First-principles data

crystal; space group; case; method; result
AlTa3; P4/mmm; in the V3Al lattice; r²SCAN; "mean NN distance 2.604 Å; avg. 1NN shell distance (Ta site) 2.641 Å"
Pt5Cr; Pm; in the CrAu5 lattice; GGA-PBEsol; "mean NN distance 2.757 Å; average distance from the Pt site to its 12 nearest neighbors 2.877 Å"
PbCaRb2Br6; Fm-3m; in the Cs2CaPbBr6 lattice; HSE06; "mean NN distance 3.140 Å; average distance from the Rb site to its 12 nearest neighbors 4.146 Å"
Pb3GaMn4; R3; in the Mn4GaGe3 lattice; r²SCAN; "mean NN distance 2.471 Å; average distance from the Pb site to its 13 nearest neighbors 2.766 Å"
tetragonal CuSrO2; -; -3.6% biaxial strain in (100), no Poisson relaxation; r²SCAN; "mean NN distance 2.058 Å; min. Sr–1NN distance 2.512 Å; longest Sr–X distance (X = first-shell neighbor) 2.565 Å"
NbHfCGe; P-3m1; +2.4% biaxial strain in (11-20), no Poisson relaxation; r²SCAN; "mean NN distance 2.393 Å; min. Ge–1NN distance 2.812 Å; longest Ge–X distance (X = first-shell neighbor) 2.893 Å"
NiRu2Nb; P4/mmm; -3.6% biaxial strain in (100), no Poisson relaxation; r²SCAN; "mean NN distance 2.577 Å; min. Ru–1NN distance 2.577 Å; longest Ru–X distance (X = first-shell neighbor) 2.666 Å"
Ti5MoCo4; P4/mmm; +2.25% biaxial strain in the (001) plane, other dimensions held; r²SCAN; "mean NN distance 2.614 Å; min. Ti–1NN distance 2.568 Å; longest Ti–X distance (X = first-shell neighbor) 3.106 Å"